Simulation summary

crystal & space group & case & functional & result \\
\hline
monoclinic HfO2 & P21/c & W on Hf's site next to a vacancy of O, charge 0, spin 1, on the O site with 4 Hf at a mean 2.20 Å, about C1 symmetry, nucleus: Hf with 7 O at 2.04 to 2.27 Å, 3.33 Å from the atom with the most spin & HSE06 & net spin within the atom's Voronoi cell 0.003 electrons; d contribution to the site's PAW-sphere spin magnetisation 0.002 electrons \\
β-silicon carbide & - & Mg(Si) center, 3C polytype, charge 0, spin 1, about C3v symmetry, nucleus: Si with 4 C at 1.84 to 1.89 Å, 1.84 Å from the atom with the most spin, mean of 3 alike & r²SCAN on HSE06 geometries & net spin within the atom's Voronoi cell -0.002 electrons \\